First-principles data

According to DFT (r2SCAN), Mo1 P1 Zr1 (P6̄2m) has a bulk modulus B of 206 GPa.

According to r2SCAN+D4, Bi2TeS2 (R3m) has a bulk modulus B of 32 GPa.